Simulation summary

formula  symmetry  functional  result
TaPd4In  C2/m  r2SCAN meta-GGA  interband contribution to ε2 at 0.5 eV 58; interband contribution to ε2 at 0.75 eV 48; interband contribution to ε2 at 1 eV 32; interband contribution to ε2 at 1.25 eV 26; interband contribution to ε2 at 1.5 eV 21; interband contribution to ε2 at 2 eV 21
Nb₆SnW  No. 200  r2SCAN meta-GGA  interband contribution to ε2 at 0.5 eV 90; interband contribution to ε2 at 0.75 eV 84; interband contribution to ε2 at 1 eV 82; interband contribution to ε2 at 1.25 eV 59; interband contribution to ε2 at 1.5 eV 44; interband contribution to ε2 at 2 eV 27
La₂Pt₂Si  No. 71  r2SCAN meta-GGA  interband contribution to ε2 at 3 eV 11; interband contribution to ε2 at 5 eV 10
N₅Sc₄Zr  No. 71  r2SCAN meta-GGA  interband contribution to ε2 at 0.5 eV 14; interband contribution to ε2 at 0.75 eV 5.1; interband contribution to ε2 at 1 eV 1.9; interband contribution to ε2 at 1.25 eV 0.92; interband contribution to ε2 at 1.5 eV 0.50; interband contribution to ε2 at 2 eV 0.24
Ag₇Ga₂In₂  No. 12  r2SCAN meta-GGA  interband contribution to ε2 at 0.5 eV 98; interband contribution to ε2 at 0.75 eV 76; interband contribution to ε2 at 1 eV 61; interband contribution to ε2 at 1.25 eV 45; interband contribution to ε2 at 1.5 eV 28; interband contribution to ε2 at 2 eV 14
MgRhAl3  Pnma  r2SCAN meta-GGA  interband contribution to ε2 at 0.5 eV 71; interband contribution to ε2 at 0.75 eV 58; interband contribution to ε2 at 1 eV 62; interband contribution to ε2 at 1.25 eV 45; interband contribution to ε2 at 1.5 eV 31; interband contribution to ε2 at 2 eV 23
Au₄BiGeLa₂  No. 164  r2SCAN meta-GGA  interband contribution to ε2 at 0.5 eV 67; interband contribution to ε2 at 0.75 eV 44; interband contribution to ε2 at 1 eV 25; interband contribution to ε2 at 1.25 eV 27; interband contribution to ε2 at 1.5 eV 21; interband contribution to ε2 at 2 eV 16
In₂Mg₃Rh₂  No. 166  r2SCAN meta-GGA  interband contribution to ε2 at 0.5 eV 59; interband contribution to ε2 at 0.75 eV 28; interband contribution to ε2 at 1 eV 19; interband contribution to ε2 at 1.25 eV 13; interband contribution to ε2 at 1.5 eV 12; interband contribution to ε2 at 2 eV 13
Y3RhCu2  P-3m1  r2SCAN meta-GGA  interband contribution to ε2 at 0.5 eV 55; interband contribution to ε2 at 0.75 eV 35; interband contribution to ε2 at 1 eV 19; interband contribution to ε2 at 1.25 eV 14; interband contribution to ε2 at 1.5 eV 11; interband contribution to ε2 at 2 eV 8.1
Al₂CaPt  No. 63  r2SCAN meta-GGA  interband contribution to ε2 at 0.5 eV 58; interband contribution to ε2 at 0.75 eV 42; interband contribution to ε2 at 1 eV 22; interband contribution to ε2 at 1.25 eV 18; interband contribution to ε2 at 1.5 eV 18; interband contribution to ε2 at 2 eV 9.8
AlTb  No. 57  r2SCAN meta-GGA  interband contribution to ε2 at 0.5 eV 66; interband contribution to ε2 at 0.75 eV 48; interband contribution to ε2 at 1 eV 43; interband contribution to ε2 at 1.25 eV 32; interband contribution to ε2 at 1.5 eV 30; interband contribution to ε2 at 2 eV 20
CaZrIr  P4/nmm  r2SCAN meta-GGA  interband contribution to ε2 at 0.5 eV 11; interband contribution to ε2 at 0.75 eV 14; interband contribution to ε2 at 1 eV 16; interband contribution to ε2 at 1.25 eV 23; interband contribution to ε2 at 1.5 eV 26; interband contribution to ε2 at 2 eV 11
Sc3Au4Zn2  C2/m  r2SCAN meta-GGA  interband contribution to ε2 at 0.5 eV 77; interband contribution to ε2 at 0.75 eV 52; interband contribution to ε2 at 1 eV 33; interband contribution to ε2 at 1.25 eV 23; interband contribution to ε2 at 1.5 eV 21; interband contribution to ε2 at 2 eV 16
Nb₂Ni₂Pd  No. 127  r2SCAN meta-GGA  interband contribution to ε2 at 3 eV 27; interband contribution to ε2 at 5 eV 11
SrNiIn3  I4mm  r2SCAN meta-GGA  interband contribution to ε2 at 0.5 eV 45; interband contribution to ε2 at 0.75 eV 35; interband contribution to ε2 at 1 eV 28; interband contribution to ε2 at 1.25 eV 22; interband contribution to ε2 at 1.5 eV 21; interband contribution to ε2 at 2 eV 13
CdEuSn  No. 186  r2SCAN meta-GGA  interband contribution to ε2 at 3 eV 14; interband contribution to ε2 at 5 eV 5.6
Ag₃Bi₂Pd₄  No. 164  r2SCAN meta-GGA  interband contribution to ε2 at 0.5 eV 78; interband contribution to ε2 at 0.75 eV 40; interband contribution to ε2 at 1 eV 24; interband contribution to ε2 at 1.25 eV 16; interband contribution to ε2 at 1.5 eV 14; interband contribution to ε2 at 2 eV 16
BiAuSe  P3m1  r2SCAN+rVV10  interband contribution to ε2 at 3 eV 11; interband contribution to ε2 at 5 eV 3.9
Ca2SnS  R-3m  r2SCAN+rVV10  interband contribution to ε2 at 0.5 eV 0.00; interband contribution to ε2 at 0.75 eV 0.02; interband contribution to ε2 at 1 eV 0.37; interband contribution to ε2 at 1.25 eV 1.6; interband contribution to ε2 at 1.5 eV 14; interband contribution to ε2 at 2 eV 5.3
TaGa2  Cmcm  r2SCAN meta-GGA  interband contribution to ε2 at 0.5 eV 26; interband contribution to ε2 at 0.75 eV 24; interband contribution to ε2 at 1 eV 20; interband contribution to ε2 at 1.25 eV 21; interband contribution to ε2 at 1.5 eV 18; interband contribution to ε2 at 2 eV 20
Ir₅Si₂SnY₂  No. 127  r2SCAN meta-GGA  interband contribution to ε2 at 0.5 eV 31; interband contribution to ε2 at 0.75 eV 23; interband contribution to ε2 at 1 eV 17; interband contribution to ε2 at 1.25 eV 19; interband contribution to ε2 at 1.5 eV 14; interband contribution to ε2 at 2 eV 15
La2Au6Ga3  R-3c  r2SCAN meta-GGA  interband contribution to ε2 at 0.5 eV 98; interband contribution to ε2 at 0.75 eV 62; interband contribution to ε2 at 1 eV 44; interband contribution to ε2 at 1.25 eV 30; interband contribution to ε2 at 1.5 eV 27; interband contribution to ε2 at 2 eV 20
CoP  No. 36  r2SCAN meta-GGA  interband contribution to ε2 at 3 eV 17; interband contribution to ε2 at 5 eV 14
GePd₆Y  No. 123  r2SCAN meta-GGA  interband contribution to ε2 at 0.5 eV 24; interband contribution to ε2 at 0.75 eV 20; interband contribution to ε2 at 1 eV 23; interband contribution to ε2 at 1.25 eV 30; interband contribution to ε2 at 1.5 eV 31; interband contribution to ε2 at 2 eV 28